Simulation summary

compound	space group	method	remark	result
ordered ZnSe0.75S0.25	P-43m	r²SCAN	-	gap slope with pressure 61.6 meV/GPa; theoretical gap slope with log volume -4.20 eV; theoretical least direct gap slope with log volume -4.20 eV; hydrostatic bulk modulus 68.1 GPa
PdTe4Zr2	C2/m	r²SCAN+rVV10	metallic, and in good metals electrons carry most of the heat	bulk over shear modulus 2.01; longitudinal sound speed 3.76 km/s; transverse sound speed 2.06 km/s; mean sound speed 2.29 km/s; Debye temperature 230 K; minimum lattice thermal conductivity 0.50 W/(m K)
CuPtW	P4/nmm	r²SCAN	-	states at the Fermi level 0.41 per eV per atom
AgAu3Mg5	P63/mcm	r²SCAN	-	plasma frequency 6.16 eV; rms Fermi velocity 10.0 ×10⁵ m/s; resistivity times mean free path 13.6 ×10⁻¹⁶ Ω m²; lowest plasma frequency 6.00 eV; highest plasma frequency 6.47 eV; resistivity times mean free path along best axis 12.0 ×10⁻¹⁶ Ω m²
CLi3MnO7Si	P21/m	r²SCAN+U	-	mean Bader basin volume (Li) 3.3 Å³; mean Bader basin volume (Mn) 8.2 Å³; mean Bader basin volume (Si) 2.8 Å³; mean Bader basin volume (C) 3.4 Å³; mean Bader basin volume (O) 15.1 Å³
InTe2Y	C2/m	r²SCAN+rVV10 shifted to the HSE06 gap	-	theoretical onset above band gap 0.68 eV; onset of direct absorption at 10 per μm 2.13 eV; direct absorption at 589 nm 9.4 per μm; efficiency of an ideal solar cell 0.5 μm thick by direct absorption 20.1 %
C8H4N2O2	P21/c	r²SCAN+rVV10 shifted to the HSE06 gap	-	onset of direct absorption at 1 per μm 4.00 eV; theoretical onset above band gap 0.04 eV; onset of direct absorption at 10 per μm 4.11 eV; direct absorption at 589 nm 0.00 per μm; efficiency of an ideal solar cell 0.5 μm thick by direct absorption 0.0 %
C7H10CuO10	P-1	r²SCAN+rVV10	-	electrons per atom (filled shells, Cu 3d) 9.2; band centre from the valence band top (filled shells, Cu 3d) -1.93 eV; electrons per atom (filled shells, H 1s) 0.4; band centre from the valence band top (filled shells, H 1s) -7.29 eV; electrons per atom (filled shells, C 2p) 2.1; band centre from the valence band top (filled shells, C 2p) -5.56 eV